Ti6Ge2Si (space group P31m), neutral Ge vacancy, 54-atom cell by DFT-r2SCAN => density of states within about 0.4 eV of the Fermi energy 0.710 states/eV per atom
MgTiCu₄ (space group P4/mmm, #123) by BLYP => density of states within about 0.4 eV of the Fermi energy 0.564 states/eV per atom, spin polarisation of the electronic states near the Fermi level 9.92 %, max. atomic spin moment ms 0.400 μB